When HfZr3Si8 in Cm, monoclinic (Cm ordering) is calculated with PBEsol, the density of states within about 0.4 eV of the Fermi energy is 0.263 states/eV per atom.
We ran MACE-MPA-0 (machine-learned potential) on Pb2MgZnSe4 in Pmmm, orthorhombic and found that its heat of formation is -0.56 eV/atom.
We ran optPBE-vdW on Ba4BiO6 in R-3c, rhombohedral (biaxial ε∥ = -2.4%, (10-10) plane) and found that its density of states within about 0.4 eV of the Fermi energy is 0.236 states/eV per atom.
When ScRhGe in P-62m, hexagonal (+1.6% uniaxial deformation along [11-20]) is calculated with SevenNet-l3i5 (machine-learned potential), the energy difference ΔE with respect to the unstrained lattice is 1.473 meV/atom and the tension-positive uniaxial stress is 1.758 GPa.
We ran r2SCAN on δ3-molybdenum mononitride (at 10 GPa) and found that its volume change is -2.685 %.
When SeBr3 in Cm, monoclinic (at 3 GPa) is calculated with sX-LDA, the calculated E_gap is 1.99 eV.
We ran PBEsol+DMFT on Al4Ni3Ag in P-4m2 and found that its largest paramagnetic-state d-shell local moment at long times is 0.069 μ_B, its largest instantaneous d-shell moment m_inst is 0.962 μ_B and its quasiparticle mass renormalisation is 1.197.
When nickel monoxide in R3m, rhombohedral is calculated with vdW-DF-cx, the density of states within about 0.2 eV of the Fermi energy is 1.006 states/eV per atom, the spin polarization ratio near the Fermi energy is -33.86 % and the maximum site-projected spin moment is 1.403 μ_B. In experiments on NiO (Fm-3m), the ordered moment is 2 μB (for Ni, bulk).
When MnAg5Al in P4/mmm, tetragonal is calculated with HSE12, the magnetization M is 0.00 μ_B/atom.
When C6H6In2F2O4 in P-1, triclinic is calculated with rVV10, the B0 is 26 GPa.
We ran r2SCAN on Ta7Co in Pm-3, cubic and found that its density of states within about 0.2 eV of the Fermi energy is 0.920 states/eV per atom.
We ran r²SCAN+D3(BJ) on C9H9ClO3 in P21 (at 2 GPa) and found that its volume change is -11.15 %.
We ran SevenNet-0 (machine-learned potential) on Sr2CdSeO6 in Fm-3m, cubic (using the Ba2CdSeO6 cell parameters) and found that its elastic stiffness c11 is 140.4 GPa, its elastic stiffness c12 is 58.67 GPa and its elastic stiffness c44 is -7.19 GPa.
We ran PBEsol on Ni9PdSn2 in P4/mmm, tetragonal and found that its heat of formation is -0.12 eV/atom.
When Al4SiS4 in Cc is calculated with PBEsol, the heat of formation is -0.37 eV/atom.
We ran rVV10 on C6H4ClNO in P21 (+1% biaxial strain in the (100) plane) and found that its energy difference ΔE with respect to the unstrained lattice is 0.173 meV/atom and its avg. in-plane stress (+ = tension) is 0.206 GPa.
We ran LDA on HfNi2As2 in I4/mmm, tetragonal and found that its density of states within about 0.2 eV of the Fermi energy is 0.553 states/eV per atom.
We ran HSE06+D3 on copper(I) dicyanamide in Cmcm, orthorhombic (-1% uniaxial deformation along [001]) and found that its calculated E_gap is 3.96 eV.
When MgZn5S6 in C222, orthorhombic (-1% uniaxial deformation along [001]) is calculated with r2SCAN, the mean atomic volume is 20.0 Å3/atom.
We ran EAM (force field) on PdPt5 in C2/m, monoclinic (at 2.5 GPa) and found that its mean atomic volume is 14.8 Å3/atom.
When Cr2CdC in R3m, rhombohedral is calculated with rMS-RPBEl (remark: doubtful), the heat of formation is 0.15 eV/atom.
When a sheet of CuCl2 (+1.2% uniaxial strain in its plane, at right angles to a shortest lattice vector) is calculated with PBEsol, the IP is 6.41 eV.
When LaPt4Ag in F-43m, cubic is calculated with PET-OMat-S (machine-learned potential), the mean atomic volume is 18.9 Å3/atom.
We ran WC on KAuC2N2 in R-3m, rhombohedral and found that its calculated E_gap is 3.67 eV.